[HSE06+BSE] BaCF [C2/m, #12]: binding energy of the lowest zero-momentum exciton = 1.282 eV, photon energy of the first optically allowed exciton resonance = 4.085 eV, refractive index n at 589 nm with electron-hole interaction = 1.778
[BEEF-vdW] InGa2P2As [I-4m2, #119]: average volume per atom = 23.9 Å^3/atom
[PBEsol] NaBrCl2 [R-3m, #166] (remark: doubtful: the cell is unstable against strain in DFT): C11 = 11.12 GPa, C12 = 26.89 GPa, C13 = 11.55 GPa, C33 = 16.69 GPa, C44 = 9.48 GPa
[PET-OMat-S (machine-learned potential)] Sc6RuP2 [P-62m, #189] (remark: without LO-TO splitting): highest Γ-point phonon frequency = 293 cm⁻¹
[PBEsol] Hf2PdAg [Fm-3m, #225]: softest optical mode frequency at q = 0 (negative if unstable) = 66.00 cm⁻¹
[rVV10] SnGe3S4 [Pm], +1.2% biaxial strain in the (001) plane (remark: without LO-TO splitting): highest Γ-point phonon frequency = 303 cm⁻¹
[r2SCAN] MgYAlGe2 [P3m1]: E_f = -0.59 eV per atom
[r2SCAN] In3Ga2Al2As7 [R3m, #160], lattice parameters set to In3Ga2Al2P7 values: average nearest-neighbor distance ⟨dNN⟩ = 2.408 Å, average As-site bond length (4 nearest neighbors) = 2.452 Å
[r²SCAN+SOC] KAlSeTe [I212121, #24], uniaxial strain ε = +1.2% along [010]: calculated E_gap = 2.92 eV
[PBEsol] Cd2MgS2Te [Imm2]: elastic Debye temperature θD = 209.0 K
[PBEsol] Hf3ZrGe4Sb4 [I4mm, #107]: E_f = -0.59 eV per atom
[MS2] Sc3TiSn2N2 [P3m1, #156]: average DOS within approximately ±0.2 eV of the Fermi level = 0.398 states/eV per atom